Computed values

Ge(111) surface with H termination, reaction Si2Cl6(g) + H* → SiCl3* + SiHCl3(g) (exchange with a surface group; the two bonds swap partners) at a surface Ge atom, 1.25 nm² cell by transition-state theory on rev-vdW-DF2//r²SCAN+rVV10 (remark: not checked against measurements) => decadic logarithm of the rate per available site in 1/s, from the gas phase over the barrier, at 1 Torr and 300 °C -13.9, decadic logarithm of the rate per available site in 1/s, from the gas phase over the barrier, at 1 Torr and 400 °C -11.7, decadic logarithm of the rate per available site in 1/s, from the gas phase over the barrier, at 1 Torr and 500 °C -10.0, log10 of the rate coefficient in s⁻¹ for crossing the barrier out of the adsorbed state at 300 °C -4.2, log10 of the rate coefficient in s⁻¹ for crossing the barrier out of the adsorbed state at 400 °C -1.7, log10 of the rate coefficient in s⁻¹ for crossing the barrier out of the adsorbed state at 500 °C 0.1
(101) surface of α-cristobalite SiO2 with 4.9 Q³ silanols per nm², reaction Mg-O-H* + GaMe3 → Mg-O-GaMe2* + CH4 (next cycle's ligand exchange; following O-H* + MgCp2 → O-Mg(C5H5)* + CpH and then O-Mg(C5H5)* + H2O → O-Mg(OH)* + CpH; the grafted Mg is bonded to two O and one OH of the surface), 1.63 nm² cell by transition-state theory on RPBE//r²SCAN+rVV10 (remark: r2SCAN+rVV10 missed its lab check on barriers; a higher saddle may lie on the way; the starting surface has a lower form) => decadic logarithm of the rate of passage over the barrier (s⁻¹ per empty site) starting from gas at 1 Torr and 200 °C -9.3, decadic logarithm of the rate of passage over the barrier (s⁻¹ per empty site) starting from gas at 1 Torr and 300 °C -7.7, decadic logarithm of the rate of passage over the barrier (s⁻¹ per empty site) starting from gas at 1 Torr and 400 °C -6.5, common logarithm of the rate coefficient in s⁻¹ for reaction from the adsorbed state at T = 100 °C -4.1, common logarithm of the rate coefficient in s⁻¹ for reaction from the adsorbed state at T = 200 °C -0.6, common logarithm of the rate coefficient in s⁻¹ for reaction from the adsorbed state at T = 300 °C 1.7
Si(100)-(2×1), with one OH and one H on each dimer, and every OH on the same side of the row, etch step (*Si)2(*SiH)Si(OH) + HBr(g) → (*Si)2(*SiH)SiBr + H2O(g) (HBr replacing OH), 1.18 nm² cell by transition-state theory on RPBE//r²SCAN+rVV10 (remark: r2SCAN+rVV10 missed its lab check on barriers; a higher saddle may lie on the way; the saddle covers only a later part of the step; the surface is metastable, as it has a lower form) => log10 of the rate in s⁻¹ at which a free site reacts over the barrier with the gas at 1 Torr, 25 °C -10.6, log10 of the rate in s⁻¹ at which a free site reacts over the barrier with the gas at 1 Torr, 250 °C -5.4, log10 of the rate in s⁻¹ at which a free site reacts over the barrier with the gas at 1 Torr, 600 °C -2.5
β-Si3N4(0001) with respective NH2 and NH surface densities of 6.0 and 6.0 nm⁻², reaction N-Ta(NtBu)(NEt2)2* + N2H4 → N-Ta(NtBu)(NEt2)(NHNH2)* + HNEt2 (co-reactant's ligand exchange; following N-H* + Ta(NtBu)(NEt2)3 → N-Ta(NtBu)(NEt2)2* + HNEt2; the grafted Ta is bonded to one NH of the surface), 1.50 nm² cell by transition-state theory on HSE06-D3(BJ)//r²SCAN+rVV10 (remark: r2SCAN+rVV10 missed its lab check on barriers; a higher saddle may lie on the way) => decadic logarithm of the rate of passage over the barrier (s⁻¹ per empty site) starting from gas at 1 Torr and 100 °C -6.3, decadic logarithm of the rate of passage over the barrier (s⁻¹ per empty site) starting from gas at 1 Torr and 200 °C -4.8, decadic logarithm of the rate of passage over the barrier (s⁻¹ per empty site) starting from gas at 1 Torr and 300 °C -3.8, decadic logarithm of the rate of passage over the barrier (s⁻¹ per empty site) starting from gas at 1 Torr and 400 °C -3.0, common logarithm of the rate coefficient in s⁻¹ for reaction from the adsorbed state at T = 100 °C -1.3, common logarithm of the rate coefficient in s⁻¹ for reaction from the adsorbed state at T = 200 °C 1.4